Calculated properties

Task: estimate the PBE0-D3(BJ)/SMD//B3LYP-D4 result for the aqueous cleavage of the Ge-O bond of Ge(OH)3-OSiH3 (a cluster model of SiGe's oxide) by water (6 further explicit waters, in pure water, associative path) (remark: this method missed its lab check).
Answer: Gibbs free energy of the product complex relative to the separated reactants at 25 °C 12.7 kJ/mol

Q: What does transition-state theory on HSE06-D3(BJ)//r²SCAN+rVV10 with a ωB97M-V cluster correction give for the reaction N-H* + WF6 → N-WF5* + HF (first ligand exchange) on α-cristobalite SiO2(101) with a surface NH2 density of 4.9 nm⁻² (1.63 nm² supercell) (remark: r2SCAN+rVV10 missed its lab check on barriers; the products lie above the transition state; the surface is metastable, as it has a lower form)?
A: The log10(r/s⁻¹) per free site from the gas at 1 Torr and 100 °C is 0.8, the log10(r/s⁻¹) per free site from the gas at 1 Torr and 200 °C is 0.6, the log10(r/s⁻¹) per free site from the gas at 1 Torr and 300 °C is 0.4, the log10(r/s⁻¹) per free site from the gas at 1 Torr and 400 °C is 0.3, the log10 of the rate constant (s⁻¹) for reaction from the adsorbed state at 100 °C is 2.4 and the log10 of the rate constant (s⁻¹) for reaction from the adsorbed state at 200 °C is 4.5.

Task: estimate the r2SCAN result for the 16 O atoms (those within 4 Å of the defect) at an O vacancy holding two H (charge 0; as two H on metals; the missing O was bonded to 3 In and 1 Zn; nearest metals In at 1.7 Å, Zn at 2.3 Å, In at 2.4 Å, In at 2.7 Å and In at 3.6 Å) in amorphous InZnO_x (In/Zn = 1/3) (remark: not checked against measurements; a learned potential made the glass).
Answer: initial-state ⟨EB(defect) − EB(no defect)⟩ for the O 1s level of the same atoms -0.07 eV

Task: estimate the r2SCAN result for a pair made of substitutional indium and substitutional tellurium in Si (lowest-energy configuration for each charge state).
Answer: relaxation volume in charge state 0 22.8 Å^3, strain derivative of the formation energy in charge state 0 under tensile biaxial strain in the (001) plane -175 meV/%, strain derivative of the defect formation energy for uniaxial stress along [110] (tensile strain positive), charge state 0, minimum over defect orientations -105 meV/% and strain sensitivity of the defect formation energy under [110] uniaxial tensile stress, signed maximum over orientations (q = 0) -59 meV/%

Task: estimate the r2SCAN result for an O atom (bonded to 1 Ga and 2 Zn; 3.16 Å from the defect) at an O vacancy holding one H (charge -1; as H on metal; the missing O was bonded to 2 Ga and 1 Zn; nearest metals Ga at 1.6 Å, Zn at 1.7 Å, Ga at 1.9 Å, Ga at 2.9 Å and Zn at 3.4 Å) in amorphous InGaZnO_x (In/Ga/Zn molar ratio 1/3/2) (remark: not checked against measurements; a learned potential made the glass; it may ionize in a larger cell; metals trap two of the electrons, and in HSE06 such forms are almost never as stable as charge +1; without the cell's charged background, about 0.2 eV higher per unit of positive charge; with the core hole its sign may differ).
Answer: initial-state oxygen 1s core-electron binding energy minus its mean value in the film without defects -0.41 eV and initial-state O 1s core-level binding energy shift relative to the same atom in the defect-free structure -0.13 eV

Task: estimate the r²SCAN+rVV10 result for Mg-Ge co-doped h-BN-like AlN (8.33% Mg, 8.33% Ge of cation sites), constrained to be planar (zero external stress, random alloy modelled by one Al40Mg4Ge4N48 SQS).
Answer: average QTAIM atomic charge of Al 2.52 e, average QTAIM atomic charge of Mg 1.71 e, average QTAIM atomic charge of Ge 2.16 e and average QTAIM atomic charge of N -2.43 e

Q: What does r²SCAN+rVV10 on rev-vdW-DF2 geometries give for an ordered monolayer of the phosphonic acid C7H9O3P (R-PO(OH)2 → RPO3H* + H*, R = benzyl, H* on a surface anion) on pristine α-Al2O3(0001) (5.11 molecules per square nanometre, with 2 in the computational cell) (remark: not checked against measurements; protons moved, so the layer isn't quite the equation's product; the molecules pull a cation off the surface, and may etch it)?
A: The average reaction energy per adsorbate (uncoated surface and gas as reference, negative = favourable) is -3.73 eV.

Task: estimate the HSE06 result for extra O atom at an interstitial site near the amorphous Al2O3/amorphous SiO2 interface (0.9 Å deep in the amorphous Al2O3 measured from interface #2, number of Al bonds 4 for charge +2 e and 4 for charge -2 e) (remark: one site in one model; a metastable level; the defect moves or rebonds away from this site; a charge may be bound only by the small cell; this method missed its lab check).
Answer: vertical defect level above the valence band edge of amorphous Al2O3, charge state -1 to -2 3.09 eV, lattice relaxation energy following the vertical -1 → -2 transition 1.95 eV and total mass-weighted displacement, -1/-2 3.2 amu^½ Å

Q: What does LAK on r²SCAN geometries give for an O atom (bonded to 3 In and 1 Zn; 3.99 Å from the defect) at an O vacancy (charge 0; the missing O was bonded to 3 In; nearest metals In at 1.8 Å, In at 1.9 Å, In at 2.4 Å, Zn at 3.0 Å and In at 3.8 Å) in amorphous InZnO_x (In/Zn = 5/1) (remark: such values missed their lab check; a learned potential made the glass)?
A: The ¹⁷O quadrupole coupling constant (C_Q) is 1.34 MHz.

Q: What does binary-encounter-Bethe (BEB) theory on Hartree-Fock orbitals with an ωB97M-V threshold give for gaseous TiPh(OMe)3 (name: trimethoxo(phenyl)titanium) (remark: not checked against measurements)?
A: The Maxwell-averaged electron ionisation rate coefficient ⟨σv⟩ at Te = 2 eV is 8.9e-16 m³/s, the Maxwell-averaged electron ionisation rate coefficient ⟨σv⟩ at Te = 3 eV is 6.1e-15 m³/s, the Maxwell-averaged electron ionisation rate coefficient ⟨σv⟩ at Te = 5 eV is 3.7e-14 m³/s and the Maxwell-averaged electron ionisation rate coefficient ⟨σv⟩ at Te = 10 eV is 1.9e-13 m³/s.

Task: estimate the ωB97M-V/SMD//B3LYP-D4 result for aqueous Si-O scission with the H3PO4/H3O⁺ pair as the etchant (Si(OSiH3)2(OH)-OSiH3 cluster for SiO2) (extra explicit H2O: 3, etchant: 1 mol/L, preassociated, mechanism: associative, path: alternative to lowest found) (remark: this method missed its lab check).
Answer: Gibbs free energy of activation ΔG‡ at 25 °C for the greatest climb from the reactants or any previously reached minimum 79.6 kJ/mol

Q: What does RPBE give for Ru diffusion along the Σ9 (221)[1-10] symmetric tilt grain boundary in fcc Ir (remark: the same calculation in r2SCAN missed its lab check)?
A: The migration energy of the Ru–vacancy pair on Ir sites along [1-10] is 1.44 eV and the migration energy of the Ru–vacancy pair on Ir sites along [11-4] is 1.59 eV.

Q: What does ωB97X-D3(BJ) give for the gas-phase protolysis Co(tmeda)Cl2 + H2O2 → Co(tmeda)(OOH)Cl + HCl (tmeda: tetramethylethylenediamine)?
A: The Co-O bond length in the first product (bond formed by the reaction) is 1.86 Å, the first-product Mayer bond order for the newly created Co–O bond is 0.85, the Hirshfeld partial charge on the Co atom of the first product is 0.26 e, the r(H–Cl) for the bond formed in the second product is 1.28 Å and the MBO(H–Cl) for the new bond in the second product is 0.99.

Task: estimate the LAK on r²SCAN geometries result for an O atom (bonded to 1 In and 2 Ga; 2.77 Å from the defect) at an O vacancy with one H 6.0 Å away (charge -1; as H on metal; the missing O was bonded to 1 In and 2 Ga; the metals nearest to the vacant site are In at 2.0 Å, Zn at 2.3 Å, Ga at 2.5 Å, Ga at 3.0 Å and In at 3.1 Å) in amorphous InGaZnO_x (In/Ga/Zn molar ratio 2/3/1) (remark: such values missed their lab check; a learned potential made the glass; it may ionize in a larger cell; metals trap two of the electrons, and in HSE06 such forms are almost never as stable as charge +1).
Answer: ¹⁷O quadrupole coupling constant (C_Q) 4.78 MHz

Q: What does DD-PBE0 on HSE06 geometries give for Co on La's site in hexagonal La2O3 [P-3m1] (charge +3, spin 5/2, about Cs symmetry, nucleus: La with 7 O at 2.32 to 2.75 Å, 3.4 Å from the atom with the most spin, mean of 2 alike) (remark: hardly checked against measurements for such a metal; a lower, rearranged state exists; the isotropic part lacks core polarization)?
A: The ¹³⁹La isotropic hyperfine coupling constant is 7.24 MHz and the lanthanum-139 axial hyperfine parameter b (with A∥ = a + 2b) is 1.85 MHz.

Q: What does PBEsol on HSE06 geometries give for a gold interstitial in 4H-SiC (4H polytype, charge +2, spin 1/2, about Cs symmetry, nucleus: C with 4 Si at 1.88 to 1.89 Å, 2.86 Å from the atom with the most spin)?
A: The ¹³C isotropic hyperfine parameter a_iso is 9.55 MHz, the dipolar part of the ¹³C hyperfine interaction, (A∥ − A_iso)/2 is 3.90 MHz and the spin density integrated over the atom's Voronoi cell is 0.037 electrons.

Task: estimate the PBEsol on HSE06 geometries result for a pair made of an indium-for-gallium substitution and a fluorine interstitial in Ga1 N1 (charge 0, spin 1/2, about C1 symmetry, nucleus: Ga with 4 N at 1.93 to 1.95 Å, 4.54 Å from the atom with the most spin) (remark: this charge is never the stable one; the isotropic part lacks core polarization).
Answer: A_iso(⁶⁹Ga) 19.0 MHz and b(⁶⁹Ga) (axial hf term, A∥ = a + 2b) 4.26 MHz

Task: estimate the r²SCAN+rVV10 result for a substrate-free Hf0.5Zr0.5O2 film with a thickness of 6 cation layers, cut parallel to the (001) plane of the polar Pca21 crystal (polar axis c, Hf and Zr in alternating planes, 1×2 cell, with 2 OH⁻ on the positive face and 2 H⁺ on the negative face, doped with 2 Sc for Hf and 1 O vacancy per 53 Å² cell, dopants in the outermost cation layer at the positive face) (remark: not checked against measurements; includes a lasting rearrangement of the host; sensitive to the arrangement of H; the k-mesh can miss a band edge).
Answer: ionisation energy of the positively polarised face 6.95 eV, ionization energy of the negative polar surface 5.64 eV, electron affinity of the positive polar surface 2.98 eV, electron affinity of the negative polar surface 1.68 eV and theoretical energy gap (counting any surface states) 3.96 eV

Q: What does HSE06 on r²SCAN geometries give for a Zn atom (with a share of the trapped electrons; neighbours O at 1.93 and 2.00 Å; nearest metal Zn at 2.55 Å; 1.6 Å from the defect) at an O vacancy holding one H (charge -1; as H on metal; the missing O was bonded to 4 Zn; nearest metals Zn at 1.6 Å, Zn at 1.6 Å, Zn at 1.8 Å, Zn at 2.1 Å and Zn at 3.3 Å) in amorphous InZnO_x (In/Zn = 1/2) (remark: such values missed their lab check; a learned potential made the glass; it may ionize in a larger cell; metals trap two of the electrons, and in HSE06 such forms are almost never as stable as charge +1)?
A: The ⁶⁷Zn quadrupole coupling constant (C_Q) is 38.0 MHz and the quadrupolar asymmetry parameter ηQ is 0.35.

Q: What does HSE06 give for a vacancy on the Si site with added H near the HfO2/Si(001) interface (3.1 Å below the upper HfO2/Si(001) interface (interface 1), in the Si) (remark: one site in one model; this method missed its lab check)?
A: The a_iso (29Si, atom with the most spin, q = 0) is -178.6 MHz.

Q: What does HSE06-D3(BJ)//r²SCAN+rVV10 give for the etch step (*Ge)(*Si)(*SiH)GeF + HF(g) → (*Si)(*SiH)GeF2 + *GeH (HF breaking the Ge-Ge back bond) on Si0.5Ge0.5(100)(2×1) with two H per dimer (one on each atom) (reacting Ge with initial Ge–F 1.77 Å, Ge–Si 2.40 and 2.47 Å and Ge–Ge 2.44 Å, 2.44 Å bond cleaved, 1.22 nm² supercell) (remark: its k-points omit Γ, so the gap may be too wide; one random arrangement of the alloy)?
A: The theoretical Eg of the thin slab before reaction, surface states included is 2.04 eV, the energy of the highest occupied state of the initial slab, referenced to vacuum is -5.60 eV, the lowest unoccupied level of the slab relative to the vacuum level before reaction is -3.56 eV, the theoretical electronic gap of the thin slab model at the TS geometry, counting surface states is 1.92 eV and the theoretical electronic gap of the thin slab model with surface-bound products, counting surface states is 2.16 eV.

Q: What does HSE06 on r²SCAN+rVV10 geometries give for wurtzite AlN:Mg,Hf (25 cation% Mg, 25 cation% Hf, substituted as whole cation columns along c) (supercell of Al24Mg12Hf12N48, σij = 0 for all components) (remark: this method missed its lab check)?
A: The theoretical energy gap (counting any defect levels) is 3.92 eV.

Task: estimate the r²SCAN+rVV10 result for lone cadmium atom on a free-standing one-layer 1T-HfSe2 membrane with one missing Se atom in the top face (remark: not checked against measurements; assumes that the spin changes freely).
Answer: penetration barrier from above, relative to the landing site 2.85 eV and Eb(bottom→top) through the sheet, referenced to the landing site 1.76 eV

Task: estimate the r²SCAN+rVV10//rev-vdW-DF2 result for HCOOH(ads) on Ru(10-15) precovered with cyclopentadienyl (Cp) groups at 1.8 per nm² (surface cell area 1.69 nm²) (remark: the same calculation in rev-vdW-DF2 missed its lab check on clean surfaces; an adsorbed state may be short-lived; the clean surface's cell may differ in width).
Answer: shift in adsorption energy vs. the clean surface (positive if weaker) 0.17 eV

Task: estimate the r2SCAN result for decohesion at a (111) layer of silver atoms substituting for rhodium in Rh [Fm-3m] (Ag coverage 4.0 atoms nm⁻² or 1 per 4 primitive 1×1 cells, no net cell charge, cleavage through a 2.19 Å interlayer gap) (remark: r2SCAN probably overstates the clean faces' magnetism).
Answer: maximum local magnetic moment at a rigid opening of 0.45 Å 0.31 μ_B, maximum local magnetic moment at a rigid opening of 0.65 Å 0.49 μ_B, maximum local magnetic moment at a rigid opening of 0.9 Å 0.61 μ_B, maximum local magnetic moment at a rigid opening of 1.4 Å 0.72 μ_B, maximum local magnetic moment at a rigid opening of 2.2 Å 0.78 μ_B and largest site magnetic moment with the two halves moved rigidly far apart 0.77 μ_B

Task: estimate the HISS result for a V_O complex with 2 N replacing 2 neighboring O, near the a-HfO2/a-InGa3Zn2O8 interface (at a depth of 0.7 Å in amorphous InGa3Zn2O8 from interface 1) (remark: one site in one model; the glass itself may hold the carrier; involves a charge at which two N have bonded as N2 or its anion; the defect moves or rebonds away from this site; includes a wider rearrangement of the stack; the same calculation in HSE06 missed its lab check).
Answer: E(+5/0) − EV, with EV of amorphous InGa3Zn2O8 3.15 eV

Task: estimate the r²SCAN+rVV10//rev-vdW-DF2 result for the reaction SiH2I2* → SiH2I* + I* on Si-terminated TaSi2(10-12) precovered with 9.2 Cl per nm² (1.53 nm² cell) (remark: the same calculation in rev-vdW-DF2 missed its lab check on clean surfaces' barriers; the layer has a lower arrangement that the search missed; the barrier may be too high, as the path starts above the reactants' lowest state; the surface itself rearranges; counts from the reactant's rearranged layer; the top may be too high, as its layer is in a higher form than the reactant's; may include a further rebuilding of the surface; the layer is metastable; DFT didn't follow the whole path; it binds differently on the clean surface).
Answer: ΔEa,app (covered − clean), with gas-phase reference states 3.40 eV

Q: What does r²SCAN+rVV10 give for MoS2 (N = 6) in the AbA–CaC–BcB–CaC–AbA–BcB stacking order (site letters run upward through the stack, cations lowercase and anions uppercase) (remark: not checked against measurements)?
A: The electrostatic potential offset of layer 2 relative to layer 1 (averaged over each layer's atoms, layers labelled from the bottom) is 62.3 mV, the net electron transfer from layer 1 to the overlying layer 2 is -1.78 ×10¹² cm⁻², the electrostatic potential offset of layer 3 relative to layer 2 (averaged over each layer's atoms, layers labelled from the bottom) is 55.7 mV, the net electron transfer from layer 2 to the overlying layer 3 is -1.79 ×10¹² cm⁻², the electrostatic potential offset of layer 4 relative to layer 3 (averaged over each layer's atoms, layers labelled from the bottom) is -55.5 mV and the net electron transfer from layer 3 to the overlying layer 4 is 1.79 ×10¹² cm⁻².

Q: What does DD-PBE0 on HSE06 geometries give for Se on O's site in bixbyite In2O3 [Ia-3] (charge +1, spin 1/2, about C1 symmetry, nucleus: In with 6 O at 2.12 to 2.25 Å, 3.51 Å from the atom with the most spin) (remark: this charge is never the stable one; the isotropic part lacks core polarization)?
A: The Fermi contact hyperfine parameter a of ¹¹⁵In is -52.1 MHz and the axial component of the ¹¹⁵In hyperfine tensor, (A∥ − a_iso)/2 is -1.13 MHz.

Task: estimate the HSE06 result for a pair made of a nitrogen-for-oxygen substitution and a tantalum-for-zirconium substitution in monoclinic ZrO2 (charge -1, spin 1/2, on the O site with 4 Zr at a mean 2.21 Å, about C1 symmetry, nucleus: O with 2 Zr at 2.07 to 2.14 Å and 1 Ta at 2.10 Å, 2.1 Å from the atom with the most spin).
Answer: smallest-magnitude principal value of the ¹⁷O hyperfine tensor -0.05 MHz, intermediate-magnitude principal value of the ¹⁷O hyperfine tensor 3.53 MHz, ¹⁷O A-tensor eigenvalue of largest magnitude 5.35 MHz and core-polarization contribution to the ¹⁷O isotropic hyperfine coupling constant -0.35 MHz

Task: estimate the harmonic transition-state theory on rev-vdW-DF2 result for the elementary step MoCl4* + Al* ⟶ MoCl3* + AlCl* on Al-precovered Mo(321) at 5.4 Al per nm² (surface cell area 1.11 nm²) (remark: this method missed its lab check on clean surfaces' barriers; it may split as it lands; only an estimate, as no saddle converged; may be too fast, as any rise to the separated fragments isn't counted).
Answer: log10 k_fwd (s⁻¹ per site, unit coverages) at 200 °C 5.6, log10 k_fwd (s⁻¹ per site, unit coverages) at 300 °C 6.9 and log10 k_fwd (s⁻¹ per site, unit coverages) at 400 °C 7.9

Q: What does r²SCAN on r²SCAN+rVV10 geometries give for a surface O atom (bonded to H, and to Hf of the adsorbate; accepting an H bond from O, donating an H bond to O; 1.5 Å below the adsorbate-free surface's top heavy atom) beside the adsorbed product of the step O-H* + O-Hf(NMe2)3* → (O)2Hf(NMe2)2* + HNMe2 (earlier: Hf(NMe2)4 binds at O-H and loses NMe2 as HNMe2) on a-InGaZnO4 (6.9 OH/nm²) (adsorption density 0.86 nm⁻²) (remark: one small patch, and a learned potential made the glass; the surface is metastable, as it has a lower form; the product may have lower forms)?
A: The ground-state q_Bader(O) is -1.40 e and the QTAIM charge of O in the presence of the core hole, including the hole's charge is -0.91 e.